Crystal & Symmetry & Case & Method & Remark & Result \\
\hline
hexagonal MoIr$_{3}$ & P6$_{3}$/mmc & - & PBEsol & not checked against measurements & Fermi surface area summed over both spins 33.6 Å⁻²; mean Fermi velocity 5.67 ×10⁵ m/s; density of states at the Fermi level 0.577 states/(eV atom) \\
the gas-phase reaction AsHMe2 → AsMe2 + H & - & - & a collision-limit estimate on ωB97M-V//PBE0-D3(BJ) & not checked against measurements & log10 of an upper bound on the high-pressure rate constant in s⁻¹ (200 °C) -16.5; log10 of an upper bound on the high-pressure rate constant in s⁻¹ (300 °C) -10.7; log10 of an upper bound on the high-pressure rate constant in s⁻¹ (400 °C) -6.6 \\
a 2-atom Fe cluster on Si(111), with one H on each top Si atom & - & lowest form found, including any reaction with the surface & r²SCAN+rVV10 & it reacts with the surface, and a lower structure may well be missing & shortest Fe-Fe distance within the cluster 2.32 Å; shortest distance to a surface H atom 1.66 Å; net Hirshfeld spin moment on the cluster 4.2 μB; adhesion energy against the free cluster frozen in this shape (positive if bound) 3.60 eV \\
beta-silicon nitride & - & Si-site Hf (Hf$_{Si}$) & HSE06 & spin-orbit coupling matters here, and is left out; less sure for a partly filled d or f shell; the host's gap may be too narrow & transition level above valence band (0/-1) 4.73 eV; transition level below conduction band (0/-1) 1.04 eV; transition level above valence band (-1/-2) 5.01 eV; transition level below conduction band (-1/-2) 0.76 eV \\
Ce-substituted Pca2₁ ZrO$_{2}$, 6.25% of cation sites & - & film orientation (111), biaxial strain +2%, alloy model: one Zr$_{30}$Ce$_{2}$O$_{64}$ SQS, domain state: single, tensor axes: 1 = long axis, 3 = P direction from the fluorite reference & r²SCAN+rVV10 & not checked against measurements & piezoelectric constant d33,f of a clamped film (along its normal) -1.44 pm/V \\
dissociation of adsorbed CH$_{3}$CHCHN(CH$_{2}$)CH$_{2}$ into CH$_{2}$CHCHN(CH$_{2}$)CH$_{2}$* and H* on Si-terminated NiSi$_{2}$(111) & - & - & RPBE//rev-vdW-DF2 & not checked against measurements & reaction energy (each species adsorbed separately) 0.68 eV \\
zinc blende AlN with Ca on 8.33% of the cation sites and Si on 8.33% of the cation sites & - & stress-free, one quasi-random Al40Ca4Si4N48 cell & HSE06 on r²SCAN+rVV10 geometries & this method missed its lab check & calculated band gap (counting any defect levels) 3.44 eV \\
fourth intermediate in the aqueous cleavage of the Si-N bond of Si(NH2)F2-NH2 (a cluster model of silicon nitride) by HF with H3O⁺ & - & 3 further explicit waters, etchant at 1 mol/L, its parts already together, associative path; at this point: adduct & ωB97M-V/SMD//B3LYP-D4 & - & Si-N Wiberg bond order (bond to the leaving group) 0.47; intrinsic atomic orbital charge on the central Si 1.95 e; intrinsic atomic orbital charge on the leaving N -0.76 e; Si-O Wiberg bond order (new bond) 0.45 \\
gas-phase dissociation ScH(vinyl)2 → ScH(vinyl) + C2H3 & - & - & CCSD(T)//ωB97X-D3(BJ) & not checked against measurements & bond dissociation energy at 0 K 3.72 eV \\
electron-impact ion-pair formation from gas-phase GaF$_{2}$ giving GaF⁺ and F⁻ & - & - & PBE0-D3(BJ)//ωB97X-D3(BJ) & not checked against measurements & thermochemical threshold energy at 0 K 10.15 eV \\
2H-WS$_{2}$:As (P63/mmc, 6.25% S-site substitution, [As] = 2.3×10²¹ cm⁻³) & - & layered bulk, neutral dopants in a periodic supercell, undoped r2SCAN+rVV10 lattice parameters, without SOC & r²SCAN on r²SCAN+rVV10 geometries & the same calculation in HSE06 missed its lab check & optical effective mass along c (undoped host with as many holes in rigid bands) 1.12 m_e; optical effective mass perpendicular to c (undoped host with as many holes in rigid bands) 0.761 m_e \\
amorphous In-Ga oxide (In:Ga = 3:1) & - & O atom (bonded to 4 In; 2.83 Å from the defect) at an O vacancy (charge 0; the missing O was bonded to 2 In and 1 Ga; nearest metals Ga at 1.6 Å, In at 2.0 Å, In at 2.6 Å, In at 2.9 Å and In at 3.7 Å) & HSE06 on r²SCAN geometries & such values missed their lab check; a learned potential made the glass & quadrupole coupling C_Q of ¹⁷O -2.21 MHz \\
HfO$_{2}$ in the tetragonal P42/nmc structure with Nd replacing 12.5% of the cations, charge-balanced by vacancies on 3.12% of the O sites & - & no applied stress, one SQS realization with cell contents Hf$_{28}$Nd$_{4}$O$_{62}$ & r²SCAN+rVV10 & not checked against measurements; the tetragonal cell is distorted, and is tetragonal only on average; the cell is held, and may deform if free & mean optical permittivity 4.69 \\
MgCl2(10-14) & - & reaction Mg* + Cl* + HNMe2(g) → Mg(NMe2)* + HCl(g) at a top Mg atom (originally bonded to 5 Cl), 1.56 nm² cell & r²SCAN+rVV10 & not checked against measurements & reaction energy of the ligand's uptake 1.15 eV \\
amorphous In-Zn-O with In:Zn = 1:5 & - & O atom (bonded to 3 In at 2.08 to 2.17 Å), quenched structure 1, no defects & HSE06 on r²SCAN geometries & such values missed their lab check; a learned potential made the glass & quadrupole coupling C_Q of ¹⁷O 3.55 MHz \\
otherwise clean Si(001)-2×1 with one Ge atom substituted at the nearest equivalent top-layer site that is not bonded to the site & - & reaction GeH3* → GeH2* + H* (decomposition of an adsorbed fragment; the group's H moves to a surface Si atom that is three or more bonds from its site, and its Ge atom bonds to a surface Ge atom that is two bonds from its site) at the two atoms of one dimer (Si-GeH3 and Si-H), 2.36 nm² surface cell & HSE06-D3(BJ)//r²SCAN+rVV10 & r2SCAN+rVV10 missed its lab check on barriers; a bare dimer is flat rather than buckled in some state; a lower path may exist; a spin crossing wasn't calculated; a structure isn't fully relaxed & activation barrier 0.79 eV; reverse barrier 1.24 eV \\
amorphous In-Ga-Zn-O (In:Ga:Zn = 2:1:1) & - & O atom (bonded to 3 In and 1 Ga; 2.97 Å from the defect) at an O vacancy holding one H (charge +1; as H on metal; the missing O was bonded to 2 In and 1 Ga; nearest metals In at 2.1 Å, In at 2.1 Å, Ga at 2.8 Å, Zn at 3.7 Å and Ga at 3.9 Å) & HSE06 on r²SCAN geometries & such values missed their lab check; a learned potential made the glass; includes a lasting rearrangement of the glass & quadrupole coupling C_Q of ¹⁷O -3.48 MHz \\
hydroxylated monoclinic HfO$_{2}$ (-111) facet with 2.3 terminal OH and 2.3 μ-OH groups per nm² & - & Cl atom (bonded to Mo) of intact adsorbed MoO2Cl2, adsorbed at a surface density of 0.76 × 10¹⁴ per cm² & r²SCAN ΔSCF on r²SCAN+rVV10 geometries & its lab check passed, but had no case like this & core-level Cl 2p3/2 binding energy (from the vacuum level of the adsorbate-free surface, calibrated to one measured line) 204.04 eV \\
the reaction AlI2* + CoCl2* → AlClI2* + CoCl* on Al/Co-terminated CoAl(110) & - & - & optB88-vdW//rev-vdW-DF2 & this method puts whole depositions too far uphill; a bond is so stretched that an adsorbate may be little more than its pieces; an adsorbate has partly split; the program warned about an electronic state & reaction energy (each species adsorbed separately) -0.71 eV \\
amorphous In-Zn-O with In:Zn = 5:1 & - & O atom (bonded to 2 In and 2 Zn; 3.30 Å from the defect) at interstitial H (charge -1; as H on metal; nearest metals In at 1.9 Å, In at 1.9 Å, Zn at 2.8 Å, Zn at 2.9 Å and In at 3.1 Å) & r2SCAN & not checked against measurements; a learned potential made the glass; usually not the lowest form at this charge; includes a lasting rearrangement of the glass; without the cell's charged background, about 0.2 eV higher per unit of positive charge; with the core hole its sign may differ & initial-state O 1s binding-energy shift (relative to its element's mean in the defect-free film) -0.20 eV; initial-state O 1s binding-energy shift (relative to the same atom without the defect) -0.13 eV \\
gas-phase electron–SeOBr$_{2}$ collision process yielding the SeBr$_{2}$⁺ fragment ion, a neutral O atom and 2 free electrons & - & - & CCSD(T)//ωB97X-D3(BJ) & not checked against measurements & thermochemical threshold energy at 0 K 12.53 eV \\
cyclo-CH$_{2}$CH$_{2}$CH$_{2}$CH$_{2}$CHCH adsorbed on Mo(111) & - & - & detailed balance with unit sticking on rev-vdW-DF2 & this method missed its lab check on binding energies & log10 of the desorption rate constant in s⁻¹ (200 °C) 0.5; log10 of the desorption rate constant in s⁻¹ (300 °C) 3.6; log10 of the desorption rate constant in s⁻¹ (400 °C) 5.7 \\
a-SiO$_{2}$ (4.1 OH/nm²) & - & reaction O-[C6H15Si]* + Hf(NMe2)4 → O-Hf(NMe2)3* + [C6H15Si]NMe2 (Hf(NMe2)4 = tetrakis(dimethylamido)hafnium) at a full inhibitor layer of butyl(dimethylamino)dimethylsilane (bound by SiMe2(nBu)(NMe2) + H* → SiC6H15* + C2H7N; 2.1 per nm²), less one molecule per cell,, 1.45 nm² periodic slab, gas held at 10 Pa & transition-state theory on r²SCAN+rVV10 & not checked against measurements; an unconfirmed saddle; one patch of a glass that a learned potential made; the slab has a lower form; with estimated vibrations & log10 of the prefactor of the reaction from the adsorbed state in s⁻¹ (250 °C) 9.9; log10 of the rate constant of the reaction from the adsorbed state in s⁻¹ (250 °C) -8.8 \\
gas-phase dissociation GaBr3(thf)⁻ (in loosely held pieces) → GaBr2(thf) + Br⁻ & - & thf: tetrahydrofuran & ωB97M-V//ωB97X-D3(BJ) & not checked against measurements & dissociation energy at 0 K 1.69 eV \\